[r2SCAN meta-GGA] Sb2SO6 (space group C2/c, #15), -0.75% (010) biaxial strain: softest optical mode frequency at q = 0 (negative if unstable) = 46.68 cm-1, average high-frequency dielectric constant = 3.922, direction-averaged n(0) = 1.980
[GGA-PBEsol] Pb2CdS2Se (space group P-3m1), at 2 GPa: softest optical mode frequency at q = 0 (negative if unstable) = 54.24 cm-1, mean phonon thermal conductivity κph at a temperature of 300 K = 1.354 W/(m K), κph(300 K) perpendicular to the c axis = 1.257 W/(m K), c-axis phonon thermal conductivity κph at room temperature = 1.549 W/(m K), isotropic average of the lattice thermal conductivity tensor at room temperature in the absence of isotopic disorder = 1.356 W/(m K)